compound, space group, system, theory, remark, result
adsorption system MoO(N(CH₃)₂) on molybdenum (110), -, -, rev-vdW-DF2, -, "nearest-neighbor distance from adsorbate Mo to surface Mo 2.41 Å; d(N_ads–Mo_surf), shortest 2.24 Å; d(O_ads–Mo_surf), shortest 2.10 Å; intra-adsorbate Mo–N bond length 2.12 Å; r_max(C–N), adsorbate-internal bonds 1.48 Å; intra-adsorbate Mo–O bond length 2.14 Å"
amorphous In-Zn oxide (In:Zn = 1:5), -, "O atom (bonded to 4 Zn; 3.79 Å from the defect) at interstitial H (charge +1; as a hydroxyl; nearest metals Zn at 2.5 Å, Zn at 2.5 Å, Zn at 2.5 Å, Zn at 2.6 Å and Zn at 2.7 Å)", HSE06 on r2SCAN geometries, such values missed their lab check; a learned potential made the glass, ¹⁷O C_Q 2.28 MHz
reaction TiCp2* + H* → Ti(Cp)* + CpH* on N/Ti-terminated TiN(100), -, -, harmonic transition-state theory on optB88-vdW//rev-vdW-DF2, "the same calculation in rev-vdW-DF2 missed its lab check on barriers; the saddle is only one stage's, and another may be higher; DFT didn't follow the whole path", "log10 k_fwd (s⁻¹ per site, unit coverages) at 200 °C 1.8; log10 k_fwd (s⁻¹ per site, unit coverages) at 300 °C 3.7; log10 k_fwd (s⁻¹ per site, unit coverages) at 400 °C 5.1; log10 of the reverse rate coefficient in s⁻¹ per surface site at 300 °C, for unit coverages of the reacting species 8.4"
InP, F-43m, "in shear on (001) along [100], other stresses relaxed", DFT-r2SCAN, this method missed its lab check; the crystal gives way abruptly, ideal shear strength (first maximum of the true stress) 11.4 GPa
"initially bare Si0.5Ge0.5(100), with buckled dimers (p(2×2)), after adsorbing 13.1 Br per nm²", -, "reaction 1/2 Br2(g) → Br(surface), 1.23 nm² supercell", (RPA+rSE)@PBEsol//r2SCAN+rVV10, "r2SCAN+rVV10 missed its lab check on metals; a rebuilt layer, which a real surface needn't reach; one random arrangement of the alloy", average ΔE of reaction over the coverage range from zero to the present coverage -1.59 eV
copper, #225, Rh substituting for Cu at the (111) coherent twin boundary, RPBE on r2SCAN geometries, not checked against measurements, "ΔE_seg (site adjacent to the fault plane, nearest position, negative = segregation favored) 0.016 eV; ΔE_seg (most favorable site near the fault, negative = segregation favored) -0.004 eV"
a free-standing (100) film of 8 cation layers cut from tetragonal (P42/nmc) HfO2, -, "indexed on a 3.6 × 3.6 × 5.2 Å cell, with 1 × (O replaced by 2 Cl) on each face per 37 Å² cell", r2SCAN+rVV10, not checked against measurements; it may have no barrier to the lower form; only metastable, mean nearest-neighbor cation–anion distance in cation layer 1 from the surface (two-face average) 2.161 Å; mean nearest-neighbor cation–anion distance in cation layer 2 from the surface (two-face average) 2.133 Å; mean nearest-neighbor cation–anion distance in cation layer 3 from the surface (two-face average) 2.157 Å; mean nearest-neighbor cation–anion distance in cation layer 4 from the surface (two-face average) 2.149 Å
the reaction CH3CH2CH2* → CH3CHCH2* + H* on Al/Co-terminated CoAl(110), -, -, r2SCAN+rVV10//rev-vdW-DF2, not checked against measurements; the slab's lower magnetic state isn't used, reaction energy at infinite separation of the adsorbed species -0.88 eV
In–As bond cleavage in InCl₂(H₂O)-AsH₂ (a cluster model of InAs) by OH⁻ in aqueous solution, -, "microsolvated by 3 additional H2O, c(etchant) = 1 mol/L, bond hydrolysis", LC-ωPBE-D3(BJ)/SMD//B3LYP-D4, "this method missed its lab check; the metal has fewer neighbors than in many solids, so may react far more easily than its film; the metal may hold too few waters; ωB97M-V's barriers on metals are below measured ones", "ΔG‡(25 °C, largest rise from reactants or any earlier minimum) 103.1 kJ mol⁻¹; decadic logarithm of the Eyring–Polanyi rate per bond in s⁻¹ at 25 °C with etchant at 1 mol dm⁻³ -5.3"
Ca3Ag8, Im-3m, r2SCAN structure, r2SCAN + Boltzmann transport with a constant mean free path, "this method missed its lab check; the bands' parts of the mean Hall coefficient nearly cancel, so unequal scattering could change even its sign", apparent carrier conc. n_Hall at 295 K (from magnitude of avg. R_H) 1.70 ×10²² cm⁻³; Hall mobility per nm of mean free path at 295 K 1.79 cm2/V·s
bare silicon (001) surface with a 2×1 reconstruction, -, "band of the bend of SiH bonded to three Si (2 modes per cell) at the reacting site after the step GeH4(g) → GeH3* + H* (at neighbouring atoms of two dimers in one row (bare Si and bare Ge)), 2.4 nm² surface cell", DFT-PBEsol, the product may have lower forms, harmonic band position averaged over modes with intensities as weights 587 cm^-1
gaseous Bi(SH)3, -, name: tris(sulfanyl)bismuth, binary-encounter-Bethe (BEB) theory on Hartree-Fock orbitals with an ωB97M-V threshold, not checked against measurements, peak electron-impact TICS 16.6 Å²; electron impact energy at maximum σ_ion 58 eV
scission of surface-bound WO(C₂H₄)F₃ into surface-bound WOF₃ and C₂H₄ on W(110), -, -, rev-vdW-DF2, this method puts whole depositions too far uphill, reaction energy at infinite separation of the adsorbed species -0.79 eV
the gas-phase ion-pair formation e⁻ + ZrH2F2 → ZrHF2⁺ + H⁻ + e⁻, -, -, PBE0-D3(BJ)//ωB97X-D3(BJ), not checked against measurements, thermochemical reaction threshold ΔE(0 K) 10.14 eV
amorphous phase of Si₄O₅N₂, -, "reaction Si-O + H2O → Si-OH + H-O of one molecule with one Si-O bond, arithmetic mean across 3 typical bonds", PBE0-D3(BJ) on r2SCAN+rVV10 geometries, the same calculation in r2SCAN+rVV10 missed its lab check on reaction energies; a learned potential made the glass; at some sites the attacked bond doesn't fully break, product-state energy with the free molecule plus empty glass as the zero of energy (negative = more stable) 0.99 eV
amorphous InGaZnO4 of low density (5.24 g/cm³), -, "O atom (of a hydroxyl; neighbours Ga at 1.86 Å (which has 4 O), Zn at 1.92 Å (4 O); H at 0.982 Å; 0.98 Å from the defect) at interstitial H (charge +1; as a hydroxyl; nearest metals Ga at 2.4 Å, Zn at 2.4 Å, In at 3.1 Å, Ga at 3.3 Å and Ga at 3.3 Å)", HSE06 on r2SCAN geometries, such values missed their lab check; a learned potential made the glass, ¹⁷O C_Q 6.84 MHz; EFG asymmetry parameter η 0.75
amorphous phase of In-Ga-Zn-O with 4:2:3 cation stoichiometry, -, "Ga atom (bonded to 4 O; 3.72 Å from the defect) at interstitial H (charge +1; as a hydroxyl; nearest metals Zn at 2.3 Å, Zn at 2.4 Å, In at 2.7 Å, In at 2.8 Å and Ga at 2.9 Å)", LAK on r2SCAN geometries, such values missed their lab check; a learned potential made the glass; the structure isn't a minimum in HSE06; includes a lasting rearrangement of the glass, ⁷¹Ga quadrupole coupling constant (C_Q) -9.6 MHz
amorphous SiO2 with 4.1 OH per nm², -, "reaction O-[C4H12NSi]* + Hf(OiPr)4 → O-Hf(OiPr)3* + [C4H12NSi]OiPr (Hf(OiPr)4 = tetraisopropoxohafnium) at a full inhibitor layer of bis(dimethylamino)dimethylsilane (bound by SiMe2(NMe2)2 + H* → SiC4H12N* + C2H7N; 2.1 per nm²), 1.45 nm² cell", ωB97M-V//r2SCAN+rVV10, not checked against measurements; one patch of a glass that a learned potential made; the slab has a lower form, "reaction energy with the products still adsorbed, referenced to the separated reactants -0.35 eV; reaction energy from the separated reactants to the separated products -0.54 eV"
scandium monosilicide, #63, interstitial silicon (Siᵢ), DFT-r2SCAN, not checked against measurements; a lower path may exist, "migration volume along b 11.7 Å3; effective attempt frequency ν* from the Vineyard formula, b direction 4.6 THz; magnitude of the imaginary frequency at the saddle point along b 2.8 THz"
ZrO₂ (polar orthorhombic Pca2₁) doped with Pb on 9.38% of the cation sublattice and charge-balanced by vacancies on 4.69% of O sites, -, "fully relaxed at zero stress, one Zr₂₉Pb₃O₆₁ special quasirandom structure, uniform switching path that exchanges the polar and spacer layers", r2SCAN+rVV10, this method missed its lab check; real films switch at far lower fields, "E_c (intrinsic, max. path slope, forward) 5.8 MV/cm; backward intrinsic coercive field (maximum-slope estimate from the switching path) 0.5 MV/cm"
gas-phase reaction RuHBr2 → RuBr + HBr, -, -, ωB97M-V//PBE0-D3(BJ), "not checked against measurements; unsure, as CCSD(T) disagrees; spin-orbit coupling is treated only roughly", enthalpy change of the reaction at 298 K 185.5 kJ mol⁻¹; Gibbs free energy of reaction at 298 K and 1 bar 149 kJ mol⁻¹; Gibbs free energy of reaction at 500 K and 1 bar 123 kJ mol⁻¹; Gibbs free energy of reaction at 700 K and 1 bar 97 kJ mol⁻¹
isolated Ru adatom on Co(0001) with 25% Ga in the top layer, -, -, RPBE, the added element's arrangement is assumed, "shortest distance to an Co atom at the most stable adsorption site 2.38 Å; adsorption height at the most stable site, measured from the clean surface's topmost atom 1.43 Å; QTAIM (Bader) charge at the minimum-energy site -0.12 e; absolute value of the Hirshfeld-projected spin moment on the adatom, most stable site 2.19 μ_B"
HF/AcOH-induced Si–O scission in Si(OSiH₃)F₂-OSiH₃ (a cluster mimicking SiO₂) in aqueous medium, -, "3 additional explicit water molecules, 1 M preassociated etchant, associative pathway", PBE0-D3(BJ)/SMD//B3LYP-D4, this method missed its lab check, "G(reactant complex) − G(separated reactants) at 25 °C 28.4 kJ mol⁻¹; ΔG‡(TS1) vs. separated reactants (Si–F formation, 25 °C) 43.7 kJ mol⁻¹; ΔG_IM relative to the sum of the isolated reactants (adduct intermediate, T = 25 °C) 17.4 kJ mol⁻¹; Gibbs free energy change from the separated reactants to the product complex at 25 °C 40.7 kJ mol⁻¹"
amorphous phase of In-Ga-Zn-O with 2:1:2 cation stoichiometry, -, "O atom (neighbours Ga at 1.85 Å (which has 4 O), Ga at 1.93 Å (5 O), In at 2.23 Å (5 O); 2.57 Å from the defect) at an O vacancy (charge 0; the missing O was bonded to 1 In, 1 Ga and 1 Zn; nearest metals Zn at 1.7 Å, In at 1.8 Å, Ga at 2.4 Å, Zn at 2.9 Å and In at 3.2 Å)", HSE06 on r2SCAN geometries, such values missed their lab check; a learned potential made the glass, ¹⁷O C_Q 4.90 MHz; EFG asymmetry parameter η 0.51